Within PBEsol on HSE06 geometries, Ca on Si's site in 4H-SiC (P63mc) (4H polytype, charge 0, spin 1, on the quasi-cubic site of Si, about Cs symmetry, nucleus: C with 4 Si at 1.87 to 1.90 Å, 2.78 Å from the atom with the most spin, mean of 2 alike) is found to have an A_iso(¹³C) of 6.49 MHz, a ¹³C anisotropic hyperfine parameter b (A∥ = a + 2b) of 2.81 MHz and a net spin within the atom's Voronoi cell of 0.053 electrons.
Within HSE06, the Fe_C defect in cubic diamond (C) (charge -1, spin 1/2, about C3v symmetry, nucleus: C with 4 C at 1.49 to 1.55 Å, 2.51 Å from the atom with the most spin, mean of 3 alike) is found to have an A_iso(¹³C) of -12.9 MHz, a ¹³C anisotropic hyperfine parameter b (A∥ = a + 2b) of 0.55 MHz, a net spin within the atom's Voronoi cell of 0.000 electrons, a site-projected net spin of s character (PAW sphere) of -0.002 electrons and an atomic p spin population ρp (PAW sphere) of -0.008 electrons.